Relaxed structures from a DFT study of the etch step *Pd + *Br → PdBr(g) (the Pd is an adatom, and takes Br from the terrace) on Pd(111) with 1.0 Br per nm² on its terrace

They can include metastable forms and reference structures, such as a clean host or a free molecule. Learned potentials proposed many of the starting structures, and made any amorphous part.

A slab (1 Br and 65 Pd atoms, net moment 25.4 μB), relaxed in r2SCAN+rVV10 with the first 32 atoms held:
66
Lattice="11.0037 0 0 -5.5019 9.5295 0 0 0 22.5" pbc="T T F"
Pd 0 1.589 6
Pd 2.751 1.589 6
Pd 5.503 1.589 6
Pd 8.254 1.589 6
Pd -1.375 3.971 6
Pd 1.375 3.971 6
Pd 4.127 3.971 6
Pd 6.878 3.971 6
Pd -2.751 6.354 6
Pd 0 6.354 6
Pd 2.751 6.354 6
Pd 5.503 6.354 6
Pd -4.127 8.736 6
Pd -1.376 8.736 6
Pd 1.375 8.736 6
Pd 4.127 8.736 6
Pd 1.375 0.794 8.246
Pd 4.127 0.794 8.246
Pd 6.878 0.794 8.246
Pd 9.629 0.794 8.246
Pd 0 3.177 8.246
Pd 2.751 3.177 8.246
Pd 5.503 3.177 8.246
Pd 8.254 3.177 8.246
Pd -1.375 5.559 8.246
Pd 1.375 5.559 8.246
Pd 4.127 5.559 8.246
Pd 6.878 5.559 8.246
Pd -2.751 7.942 8.246
Pd 0 7.942 8.246
Pd 2.751 7.942 8.246
Pd 5.503 7.942 8.246
Pd 0.001 0.002 10.476
Pd 2.755 0.002 10.476
Pd 5.508 0 10.478
Pd 8.251 -0.001 10.478
Pd -1.362 2.376 10.505
Pd 1.377 2.383 10.486
Pd 4.116 2.375 10.505
Pd 6.879 2.381 10.467
Pd -2.748 4.761 10.472
Pd -0.001 4.763 10.471
Pd 2.757 4.762 10.47
Pd 5.503 4.761 10.473
Pd -1.373 7.146 10.48
Pd 1.378 7.148 10.473
Pd 4.129 7.146 10.479
Pd -4.124 7.161 10.494
Pd 5.532 1.589 12.73
Pd 8.23 1.589 12.729
Pd -1.382 3.988 12.748
Pd 1.379 3.953 12.707
Pd 6.88 3.963 12.728
Pd -2.751 6.327 12.73
Pd 5.508 6.327 12.732
Pd -0.037 6.374 12.715
Pd 2.796 6.375 12.714
Pd -4.123 8.664 12.744
Pd -1.357 8.73 12.724
Pd 4.116 8.73 12.726
Pd -0.058 1.611 12.753
Pd 2.817 1.612 12.754
Pd 4.14 3.989 12.75
Pd 1.379 8.719 12.751
Br 1.382 0.765 14.705
Pd 1.38 5.582 14.705

A slab (1 Br and 65 Pd atoms, net moment 25.6 μB), relaxed in r2SCAN+rVV10 with the first 32 atoms held:
66
Lattice="11.0037 0 0 -5.5019 9.5295 0 0 0 22.5" pbc="T T F"
Pd 0 1.589 6
Pd 2.751 1.589 6
Pd 5.503 1.589 6
Pd 8.254 1.589 6
Pd -1.375 3.971 6
Pd 1.375 3.971 6
Pd 4.127 3.971 6
Pd 6.878 3.971 6
Pd -2.751 6.354 6
Pd 0 6.354 6
Pd 2.751 6.354 6
Pd 5.503 6.354 6
Pd -4.127 8.736 6
Pd -1.376 8.736 6
Pd 1.375 8.736 6
Pd 4.127 8.736 6
Pd 1.375 0.794 8.246
Pd 4.127 0.794 8.246
Pd 6.878 0.794 8.246
Pd 9.629 0.794 8.246
Pd 0 3.177 8.246
Pd 2.751 3.177 8.246
Pd 5.503 3.177 8.246
Pd 8.254 3.177 8.246
Pd -1.375 5.559 8.246
Pd 1.375 5.559 8.246
Pd 4.127 5.559 8.246
Pd 6.878 5.559 8.246
Pd -2.751 7.942 8.246
Pd 0 7.942 8.246
Pd 2.751 7.942 8.246
Pd 5.503 7.942 8.246
Pd -1.373 2.381 10.468
Pd 1.375 2.378 10.471
Pd 4.128 2.378 10.478
Pd 6.881 2.381 10.474
Pd -2.749 4.763 10.472
Pd -0.002 4.783 10.502
Pd 2.751 4.762 10.474
Pd 5.507 4.764 10.477
Pd -4.126 7.146 10.474
Pd -1.372 7.149 10.484
Pd 1.376 7.149 10.485
Pd 4.127 7.149 10.477
Pd -5.502 9.528 10.465
Pd -2.735 9.523 10.503
Pd 0.002 9.527 10.481
Pd 2.738 9.522 10.501
Pd -0.005 1.575 12.731
Pd 2.738 1.616 12.745
Pd 5.509 1.605 12.726
Pd 8.269 1.607 12.731
Pd -1.395 3.948 12.734
Pd 1.339 3.926 12.716
Pd 4.169 3.953 12.72
Pd 6.886 3.973 12.733
Pd -2.772 6.343 12.721
Pd 5.501 6.346 12.74
Pd 2.78 6.373 12.714
Pd -4.149 8.736 12.724
Pd 4.155 8.743 12.731
Pd 0.006 6.279 12.769
Pd -1.436 8.771 12.756
Pd 1.435 8.775 12.761
Pd 2.733 4.736 14.71
Br -0.009 7.959 14.715

A slab (1 Br and 65 Pd atoms, net moment 25.3 μB), relaxed in r2SCAN+rVV10 with the first 32 atoms held:
66
Lattice="11.0037 0 0 -5.5019 9.5295 0 0 0 22.5" pbc="T T F"
Pd 0 1.589 6
Pd 2.751 1.589 6
Pd 5.503 1.589 6
Pd 8.254 1.589 6
Pd -1.375 3.971 6
Pd 1.375 3.971 6
Pd 4.127 3.971 6
Pd 6.878 3.971 6
Pd -2.751 6.354 6
Pd 0 6.354 6
Pd 2.751 6.354 6
Pd 5.503 6.354 6
Pd -4.127 8.736 6
Pd -1.376 8.736 6
Pd 1.375 8.736 6
Pd 4.127 8.736 6
Pd 1.375 0.794 8.246
Pd 4.127 0.794 8.246
Pd 6.878 0.794 8.246
Pd 9.629 0.794 8.246
Pd 0 3.177 8.246
Pd 2.751 3.177 8.246
Pd 5.503 3.177 8.246
Pd 8.254 3.177 8.246
Pd -1.375 5.559 8.246
Pd 1.375 5.559 8.246
Pd 4.127 5.559 8.246
Pd 6.878 5.559 8.246
Pd -2.751 7.942 8.246
Pd 0 7.942 8.246
Pd 2.751 7.942 8.246
Pd 5.503 7.942 8.246
Pd -0.001 0.016 10.505
Pd 2.751 -0.001 10.468
Pd 5.508 0 10.468
Pd -1.371 2.381 10.481
Pd 1.375 2.385 10.486
Pd 4.129 2.382 10.478
Pd 6.882 2.384 10.478
Pd -2.736 4.753 10.505
Pd 0.004 4.759 10.486
Pd 2.737 4.754 10.499
Pd 5.506 4.763 10.467
Pd -4.126 7.146 10.475
Pd -1.374 7.144 10.467
Pd 1.38 7.145 10.479
Pd 4.128 7.147 10.468
Pd 2.758 9.527 10.479
Pd 2.775 1.561 12.725
Pd 5.512 1.57 12.73
Pd 8.239 1.575 12.727
Pd 4.155 3.919 12.717
Pd 6.853 3.976 12.749
Pd -2.748 6.373 12.73
Pd -0.006 6.38 12.725
Pd 2.724 6.397 12.717
Pd 5.549 6.375 12.712
Pd -4.104 8.72 12.731
Pd -1.366 8.736 12.72
Pd 1.37 8.745 12.732
Pd 0.002 1.518 12.756
Pd -1.431 3.999 12.754
Pd 1.45 4.009 12.773
Pd 4.123 8.703 12.751
Br 0.001 3.169 14.708
Pd 4.13 5.559 14.694

A molecule (1 Br and 1 Pd atoms, net moment 1 μB), relaxed in r2SCAN+rVV10:
2
pbc="F F F"
Pd 0.558 1.033 -0.012
Br -0.558 -1.033 0.012

A slab (1 Br and 65 Pd atoms, net moment 25.5 μB), relaxed in r2SCAN+rVV10 with the first 32 atoms held:
66
Lattice="11.0037 0 0 -5.5019 9.5295 0 0 0 22.5" pbc="T T F"
Pd 0 1.589 6
Pd 2.751 1.589 6
Pd 5.503 1.589 6
Pd 8.254 1.589 6
Pd -1.375 3.971 6
Pd 1.375 3.971 6
Pd 4.127 3.971 6
Pd 6.878 3.971 6
Pd -2.751 6.354 6
Pd 0 6.354 6
Pd 2.751 6.354 6
Pd 5.503 6.354 6
Pd -4.127 8.736 6
Pd -1.376 8.736 6
Pd 1.375 8.736 6
Pd 4.127 8.736 6
Pd 1.375 0.794 8.246
Pd 4.127 0.794 8.246
Pd 6.878 0.794 8.246
Pd 9.629 0.794 8.246
Pd 0 3.177 8.246
Pd 2.751 3.177 8.246
Pd 5.503 3.177 8.246
Pd 8.254 3.177 8.246
Pd -1.375 5.559 8.246
Pd 1.375 5.559 8.246
Pd 4.127 5.559 8.246
Pd 6.878 5.559 8.246
Pd -2.751 7.942 8.246
Pd 0 7.942 8.246
Pd 2.751 7.942 8.246
Pd 5.503 7.942 8.246
Pd 2.76 0.002 10.473
Pd 5.506 0.004 10.478
Pd -1.373 2.384 10.479
Pd 1.378 2.378 10.473
Pd 4.132 2.394 10.501
Pd 6.881 2.381 10.475
Pd -0.006 4.772 10.475
Pd 2.76 4.76 10.469
Pd 5.494 4.755 10.502
Pd 8.252 4.76 10.478
Pd -1.378 7.149 10.479
Pd 1.367 7.149 10.476
Pd 4.132 7.148 10.473
Pd 6.88 7.139 10.473
Pd -5.497 9.527 10.467
Pd 2.751 9.528 10.479
Pd -0.002 1.565 12.727
Pd 2.758 1.557 12.734
Pd 5.515 1.575 12.732
Pd 8.257 1.586 12.732
Pd 1.355 3.911 12.673
Pd -1.369 3.967 12.747
Pd 6.896 3.967 12.732
Pd -2.733 6.349 12.735
Pd 2.793 6.401 12.674
Pd 5.533 6.364 12.733
Pd -4.111 8.728 12.722
Pd -1.362 8.723 12.735
Pd 1.383 8.733 12.747
Pd 4.146 8.749 12.728
Pd 4.133 3.968 12.815
Pd -0.007 6.358 12.77
Pd 1.574 5.443 14.718
Br 3.65 4.217 15.264
